Crystal  Space group  Case  Theory  Remark  Result  experimental value
tin(IV) sulfide  -  neutral S_Sn in a sheet, 36 atoms per supercell  PBE+D3  -  computed widest band gap in the vicinity of the Fermi level 1.444 eV; computed HOMO-LUMO gap 1.444 eV  -
BiSb3Se2Te4  Pm  nanosheet, number of layers: 2  PBE+D3(BJ)  doubtful  ionization potential (IP) 4.55 eV  -
WMo3S8  -  nanosheet  HSE06@PBE  -  computed band-gap energy 2.31 eV  -
Zn4S3Se  P3m1  (11-20) surface plane, thickness t = 9.6 Å  PBEsol  -  ionization potential (IP) 5.93 eV  -
antimony(III) telluride  R-3m  neutral Te_Sb, biaxial ε∥ = -1% on (0001), 35 atoms/cell  HSE06  -  net spin magnetization integrated over the cell 3 μ_B; maximum local spin moment 0.386 μ_B  -
NiFe3B4  Pm  -  PBEsol  -  electronic DOS in a window of about ±0.4 eV centered on the Fermi energy 0.653 states/eV per atom; DOS spin polarization near EF -50.41 %; maximum local spin moment 0.895 μ_B  -
η-Zn2Mg  -  -  LDA  doubtful: it includes the strain energy of another functional's geometry  E_form -0.14 eV per atom  formation enthalpy = -32.7 kJ/mol (Zn2Mg type (C14), 298 K)
gallium sesquisulfide  R-3c  (11-20) surface plane, thickness t = 6.2 Å  PBE  -  EA 4.96 eV  -
W2MoSi6  C2/m  (100) surface, 15.6 Å film  r²SCAN+SOC  -  vacuum work function 4.58 eV  -
fluorite-type CoSi2  Fm-3m  -  AM05  -  electronic DOS in a window of about ±0.4 eV centered on the Fermi energy 0.346 states/eV per atom  -
InHg3  Pmmn  (100) surface plane, thickness t = 5.7 Å  PBE  -  mean NN distance 3.259 Å; distance between the top and bottom atomic planes of the slab 3.562 Å; shortest interatomic distance d_min 3.230 Å  -
CdPbSTe  R3m  (11-20) surface, 8.4 Å film  PBEsol  -  computed minimum vertical band gap 1.473 eV  -